Simulation summary

3R-niobium disulfide / PBE+D3(BJ) / average volume per atom 18.4 Å³/atom
BiSbS₂I₂ in No. 31 / HSE06 / theoretical Eg (direct) 2.370 eV
ordered V₃Ge₀.₅Si₀.₅ in No. 200 / PBE (remark: doubtful) / DOS near EF (about ±0.4 eV) 1.137 states/eV per atom
tausonite (strontium titanate), neutral Ti_Sr, cell size N_atoms = 40 / rSCAN (remark: doubtful) / net spin magnetisation per cell 2 Bohr magnetons
Sn₃SiGe₂N₈ in No. 6 / PBEsol (remark: doubtful) / direction-averaged hole mass mh (harmonic mean) 1.851 m₀
W₃TaSi₈ in No. 65, Sn_Si (next to 5 Si, 1 Ta and 4 W), site fraction 1/24 / PET-OMat-S (machine-learned potential) / substitution energy 2.04 eV
Cd4TeS3 in P-43m / PET-OMAD-S+D3(BJ) (machine-learned potential) / highest phonon frequency at q = 0 for the cell used in the calculation 282.2 1/cm / CdS–CdTe mixing energy (F4̄3m endmembers as reference) 26.31 meV atom⁻¹
RuIr in P-6m2, neutral Ir vacancy, 36-atom cell, Ru-rich / LDA / E_form 2.37 eV